Calculated properties

amorphous InGaZnO$_{4}$ quenched at 270 K/ps, Zn atom (bonded to 5 O; 3.39 Å from the defect) at an O vacancy holding one H (charge +1; as H on metal; the missing O was bonded to 2 In, 1 Ga and 1 Zn; nearest metals Ga at 1.8 Å, Zn at 2.2 Å, In at 2.6 Å, In at 2.8 Å and Ga at 3.3 Å) / DFT (r2SCAN) (remark: such values missed their lab check; a learned potential made the glass) / ⁶⁷Zn quadrupole coupling constant (C_Q) 12.9 MHz / η (EFG) 0.88
bare Mo(110) surface, C atom (in CF; bonded to F, and to 4 Mo of the surface) of reacted CF2 (split into CF (on Mo) and F (on Mo)), 0.89 nm⁻² coverage / PBEsol ΔSCF on r2SCAN+rVV10 geometries (remark: not checked against measurements; other products may be lower) / ΔE$_{B}$(C 1s) relative to C bound to 2 F in CF$_{2}$(g), with the adsorbate-free work function φ added to the Fermi-referenced E$_{B}$ -8.73 eV
amorphous Ga-Zn-O with Ga:Zn = 2:1, O atom (neighbours Ga at 1.84 Å (which has 3 O), Ga at 1.87 Å (4 O), Zn at 1.91 Å (4 O); 2.87 Å from the defect) at an O vacancy (charge +1; the missing O was bonded to 2 Ga and 1 Zn; nearest metals Ga at 1.7 Å, Ga at 1.8 Å, Zn at 2.2 Å, Zn at 3.0 Å and Ga at 3.0 Å) / HSE06 on r2SCAN geometries (remark: a learned potential made the glass; this form is never the stable one in HSE06) / s-like net spin within the atom's PAW radius 0.004 electrons / p-projected spin density integrated over the atomic PAW sphere 0.045 electrons
NH$_{2}$- and NH-covered beta-phase Si$_{3}$N$_{4}$(10$\bar{1}$0) (4.5 and 4.5 per nm², respectively), surface Si atom (bonded to 4 N; 2.9 Å below the surface's top heavy atom; one of 6 alike) / r2SCAN ΔSCF on r2SCAN+rVV10 geometries (remark: its lab check passed, but had no case like this) / Si 2p3/2 BE (vs. E$_{vac}$, one-point calibration to experiment) 105.57 eV
hexagonal BaTiS3 (space group P63/mmc), r2SCAN structure / r2SCAN + SOC (remark: its Fermi surface is small, so slight doping could change this greatly; it has a gap, or nearly one, in some functional, so may be no metal) / ρλ along the a axis at constant λ 548 ×10⁻¹⁶ Ω m² / ρ₀λ product along c (constant mean free path approximation) 459 ×10⁻¹⁶ Ω m² / resistivity times electron mean free path (same λ for all states, from the directional mean of the conductivity) 515 ×10⁻¹⁶ Ω m²
ordered Sc$_{0.125}$Al$_{0.875}$N (space group Cm, no. 8), $\mathrm{C_{N}}$, ordered alloy, site 4b, coordination 3 Al + 1 Sc, mean host bond length 1.91 Å / hybrid DFT (HSE06) (remark: a further charge may be stable; a charge may not be stable; the carriers may be the host's own; not checked against measurements) / highest stable charge state 5 e
amorphous In-Zn-O with In:Zn = 1:2, In atom (bonded to 5 O; to 6 O without the defect; 3.19 Å from the defect) at an O vacancy (charge +2; the missing O was bonded to 3 In and 1 Zn; nearest metals In at 2.3 Å, Zn at 2.5 Å, In at 2.7 Å, In at 3.2 Å and In at 3.3 Å) / HSE06 on r2SCAN geometries (remark: such values missed their lab check, which had only other elements; a learned potential made the glass) / QCC C_Q for In-115 244 MHz
germanium, $\mathrm{H_{i}}$, lowest-energy configuration for each charge state / DFT (r2SCAN) / algebraically smallest eigenvalue of P$_{ij}$, the elastic dipole tensor, in the +1 charge state with E$_{F}$ at the valence-band edge (positive if the crystal expands) 4.3 eV / middle eigenvalue of the elastic dipole tensor, charge state +1, E$_{F}$ at the valence band maximum (positive for lattice expansion) 4.3 eV / elastic dipole tensor, max. principal value (q = +1, E$_{F}$ at VBM, > 0 for expansion) 8.5 eV
the reaction SiBr* → Br* + Si* on Si-terminated TiSi(210) (axes b < c < a) / r2SCAN+rVV10//rev-vdW-DF2 (remark: not checked against measurements) / reaction energy with each species adsorbed separately -0.33 eV
SiH$_{2}$(ads) → SiH(ads) + H(ads) on the Co(0001) surface / harmonic transition-state theory on rev-vdW-DF2 (remark: this method missed its lab check on barriers; no saddle was found on the path) / log10 k$_{fwd}$ (s⁻¹) at 200 °C 8.5 / log10 k$_{fwd}$ (s⁻¹) at 300 °C 9.5 / log10 k$_{fwd}$ (s⁻¹) at 400 °C 10.2 / log₁₀(k_−1/s⁻¹), reverse step, per site with θ = 1 for each reacting adsorbate, T = 300 °C 7.8
isolated neutral Kr–Mo atom pair, lowest state identified, atoms colliding head-on, vs. initial relative kinetic energy / scalar-relativistic MP2 (remark: not checked against measurements) / distance of closest approach at 1 eV 2.414 Å / distance of closest approach at 10 eV 1.750 Å / distance of closest approach at 30 eV 1.466 Å / distance of closest approach at 100 eV 1.159 Å / distance of closest approach at 300 eV 0.900 Å / distance of closest approach at 1000 eV 0.640 Å
3C-SiC (space group F-43m), C on Si's site, 3C polytype, charge 0, Td symmetry, local vibrational mode: the 2nd highest of 2, 3-fold degenerate, in a phonon gap / DFT (r2SCAN) / maximum single-atom fractional contribution to the kinetic energy of the mode among the 4 carbon atoms 1.68 Å from the defect's carbon atom 0.17 / mode kinetic energy fraction on the 2nd largest contributor of the 4 C neighbors 1.68 Å from the defect's C 0.17 / fraction of the mode's kinetic energy on one C atom 1.68 Å from the defect C (3rd largest among 4 such atoms) 0.16 / 4th largest fractional contribution to the kinetic energy of the mode among the 4 carbon atoms 1.68 Å from the defect's carbon atom 0.14 / fraction of the mode's kinetic energy localized on the defect's C atom 0.14
dried amorphous SiO$_{2}$ with 1.4 × 10¹⁴ free OH/cm² and strained, exposed surface Si, reaction [C6H5N]H* + MoCl5 → [C6H5N]MoCl4* + HCl at a full inhibitor layer of aniline (bound by aniline → C6H6N* + H*; 1.4 per nm²), less one molecule per cell,, 10 Pa gas pressure, 1.45 nm² cell / transition-state theory on HSE06-D3(BJ)//r2SCAN+rVV10 (remark: not checked against measurements; one patch of a glass that a learned potential made; the slab has a lower form; with estimated vibrations) / log10 k$_{fwd}$ (k$_{fwd}$ in s⁻¹, adsorbed reactant) at 400 °C -3.0
HCHO surface species on a NiSi$_{2}$(111) slab with silicon termination / detailed balance with unit sticking on r2SCAN+rVV10//rev-vdW-DF2 (remark: the same calculation in rev-vdW-DF2 missed its lab check on binding energies) / log10 of the thermal desorption rate constant k$_{des}$ in s⁻¹ at 200 °C 0.9 / log10 of the thermal desorption rate constant k$_{des}$ in s⁻¹ at 300 °C 3.7 / log10 of the thermal desorption rate constant k$_{des}$ in s⁻¹ at 400 °C 5.6
m-hafnium oxide, $\mathrm{Si_{Hf}}$–$\mathrm{N_{i}}$, charge 0, spin 1/2, about C1 symmetry, nucleus: O with 1 Si at 1.85 Å and 3 Hf at 2.21 to 2.49 Å, 2.68 Å from the atom with the most spin / hybrid DFT (HSE06) (remark: this charge is never the stable one) / ¹⁷O isotropic hyperfine coupling constant -5.06 MHz / anisotropic ¹⁷O hyperfine coupling constant b (A∥ = a + 2b) -2.35 MHz / ¹⁷O NQCC -3.07 MHz / quadrupole asymmetry parameter 0.34 / spin density integrated over the atom's Voronoi cell 0.013 electrons / spin-up minus spin-down s occupation in the atom's PAW sphere 0.001 electrons
aluminum nitride, $\mathrm{O_{N}}$–$\mathrm{Vac_{Al}}$, charge 0, spin 1, about Cs symmetry, nucleus: Al with 4 N at 1.87 to 1.89 Å, 1.87 Å from the atom with the most spin, mean of 2 alike, the lower in isotropic coupling's size of 2 such / PBEsol on HSE06 geometries (remark: the sign means little, as η is near 1) / ²⁷Al C$_{Q}$ 2.59 MHz
amorphous Al$_{2}$O$_{3}$ with 7.2×10¹⁴ OH/cm², reaction [C4H9O3P]H* + MoOCl4 → [C4H9O3P]MoOCl3* + HCl at a full inhibitor layer of butylphosphonic acid (bound by BuPO3H2 + OH* → PC4H10O3* + H2O; 5.4 per nm²), in-plane cell area 1.11 nm² / optB88-vdW//r2SCAN+rVV10 (remark: not checked against measurements; from a constrained structure, not a true saddle; one patch of a glass that a learned potential made; the reference layer relaxed to a lower form; the slab has a lower form; the true top may be higher) / transition-state energy relative to the separated reactants 0.65 eV / surface reaction barrier starting from the adsorbed state 1.33 eV
Cl dopant at the O site of amorphous In-Ga-O with cation ratio In:Ga = 1:1, for E$_{F}$ at the conduction band minimum and ½Cl$_{2}$ and ½O$_{2}$ reservoirs, at the oxygen site formerly bound to gallium at 1.88 and 1.90 Å and indium at 2.18 Å / HISS (remark: a learned potential made the glass; not checked against measurements; one site in one model; may include the glass's own relaxation) / formation energy at charge +1 2.85 eV / formation energy at charge -1 3.80 eV
amorphous In-Ga-Zn oxide (In:Ga:Zn = 3:1:2), O atom (bonded to 2 In and 1 Ga; 2.77 Å from the defect) at an O vacancy holding one H (charge -1; as H on metal; the missing O was bonded to 3 In; nearest metals In at 1.5 Å, In at 2.2 Å, Ga at 2.5 Å, In at 2.7 Å and In at 3.5 Å) / DFT (r2SCAN) (remark: such values missed their lab check; a learned potential made the glass; it may ionize in a larger cell; metals trap two of the electrons, and in HSE06 such forms are almost never as stable as charge +1; includes a lasting rearrangement of the glass) / ¹⁷O quadrupole coupling C_Q (eQV_zz/h) 4.99 MHz / η (EFG) 0.28
gallium nitride, $\mathrm{Pt_{i}}$ / DFT (r2SCAN) (remark: the spin is unsure; a lower state may be missing) / number of unpaired electrons (q = +4) 0.0 / number of unpaired electrons (q = +2) 0.0 / number of unpaired electrons (q = +1) 1 / number of unpaired electrons (q = 0) 0.0 / local magnetic moment on the Pt atom in charge state +1, within its PAW sphere 0.29 μ_B
gas-phase reaction IrCp(chd) + H2 → IrH(chd) + CpH, chd: 1,3-cyclohexadiene / transition-state theory on r2SCAN-D4//PBE0-D3(BJ) (remark: not checked against measurements; the saddle lies below the separated products; oxidative addition wasn't searched) / log10 of the rate per molecule in s⁻¹ at a co-reactant partial pressure of 100 Pa and 200 °C -15.3 / log10 of the rate per molecule in s⁻¹ at a co-reactant partial pressure of 100 Pa and 300 °C -10.8 / log10 of the rate per molecule in s⁻¹ at a co-reactant partial pressure of 100 Pa and 400 °C -7.7
cyclo[C(CH(CH$_{3}$)$_{2}$)CH$_{2}$CH$_{2}$C(CH$_{3}$)CHCH]* on Ru(10$\bar{1}$5) / rev-vdW-DF2 / ΔE$_{ZPE}$,ads -0.08 eV / q$_{ads}$ (Bader) -0.26 e / ΔΦ upon adsorption (1 adsorbate per 1.69 nm²) -0.77 eV / largest harmonic frequency of the adsorbed species 3040 cm^-1
single boron atom substituted into the copper lattice 1.8 Å beneath the (100) face / r2SCAN+rVV10 on rescaled rev-vdW-DF2 geometries (remark: the same calculation in rev-vdW-DF2 missed its lab check on pure metals) / substitution energy of B for Cu (B referenced to gas-phase BH$_{3}$ minus 3/2 H$_{2}$, Cu to solid Cu) 0.55 eV / segregation energy ΔE$_{seg}$ referenced to a like site 5.4 Å beneath the surface (negative values favour this site) -0.23 eV
hydrogenated amorphous silicon carbonitride (SiCN:H) with 39% H (modelled as Si36N22C28H54), reaction Si-N + NH3 → Si-NH2 + H-N of one molecule with one Si-N bond, at the bond with the lowest transition state found / rev-vdW-DF2 on r2SCAN+rVV10 geometries (remark: barely checked against measurements; the glass is a bond-switching model; probably about 0.2 eV too low, to judge by coupled cluster on molecules) / reaction barrier measured from the molecule's most stable state beside the bond 1.23 eV